DFT results

amorphous InGaZnO4 of low density (5.24 g/cm³), O atom (bonded to 1 In, 1 Ga and 1 Zn at 1.85 to 2.03 Å), defect-free, quenched sample 1 | DFT-r2SCAN (remark: such values missed their lab check; a learned potential made the glass) | C_Q (e²qQ/h) of ¹⁷O: 5.85 MHz | EFG asymmetry parameter η: 0.44
amorphous In-Ga-Zn-O (In:Ga:Zn = 10:1:1), O atom (bonded to 4 In at 2.14 to 2.28 Å), defect-free, quenched sample 4 | HSE06 on r2SCAN geometries (remark: such values missed their lab check; a learned potential made the glass) | C_Q (e²qQ/h) of ¹⁷O: -2.43 MHz
amorphous In-Ga-Zn-O (In:Ga:Zn = 1:2:1), O atom (bonded to 1 In, 2 Ga and 1 Zn; 2.88 Å from the defect) at an O vacancy (charge +2; the missing O was bonded to 3 Ga; nearest metals Ga at 2.5 Å, Ga at 2.7 Å, Ga at 3.3 Å, Zn at 3.3 Å and Zn at 3.4 Å) | LAK on r2SCAN geometries (remark: such values missed their lab check; a learned potential made the glass; includes a lasting rearrangement of the glass; the sign means little, as η is near 1) | C_Q (e²qQ/h) of ¹⁷O: -3.08 MHz
amorphous In-Ga-Zn-O (In:Ga:Zn = 2:1:1), O atom (bonded to 1 In and 2 Ga at 1.82 to 2.16 Å), defect-free, quenched sample 7 | r2SCAN with semicore states (remark: such values missed their lab check; a learned potential made the glass) | C_Q (e²qQ/h) of ¹⁷O: 5.53 MHz
amorphous In-Ga-Zn oxide (In:Ga:Zn = 4:1:1), O atom (bonded to 3 In and 1 Zn at 2.14 to 2.19 Å) (the lower in coupling of 2 such), defect-free, quenched sample 2 | HSE06 on r2SCAN geometries (remark: such values missed their lab check; a learned potential made the glass) | C_Q (e²qQ/h) of ¹⁷O: 3.62 MHz
amorphous form of Ga₂O₃, O atom (bonded to 3 Ga; 3.43 Å from the defect) at an O vacancy (charge +2; the missing O was bonded to 3 Ga; nearest metals Ga at 2.6 Å, Ga at 2.8 Å, Ga at 2.8 Å, Ga at 3.0 Å and Ga at 3.2 Å) | DFT-r2SCAN (remark: such values missed their lab check; a learned potential made the glass) | C_Q (e²qQ/h) of ¹⁷O: 5.70 MHz | EFG asymmetry parameter η: 0.63
amorphous In-Ga-Zn-O (In:Ga:Zn = 4:2:3), O atom (bonded to 3 In and 1 Zn; 2.88 Å from the defect) at an O vacancy holding one H (charge +1; as H on metal; the missing O was bonded to 2 In and 2 Ga; nearest metals Ga at 1.8 Å, Ga at 2.1 Å, In at 2.5 Å, In at 2.5 Å and Zn at 3.2 Å) | DFT-r2SCAN (remark: such values missed their lab check; a learned potential made the glass) | C_Q (e²qQ/h) of ¹⁷O: -2.06 MHz | EFG asymmetry parameter η: 0.35
amorphous In-Ga-Zn-O (In:Ga:Zn = 1:1:4), O atom (bonded to 1 Ga and 2 Zn at 1.85 to 1.97 Å), defect-free, quenched sample 2 | LAK on r2SCAN geometries (remark: such values missed their lab check; a learned potential made the glass) | C_Q (e²qQ/h) of ¹⁷O: 4.35 MHz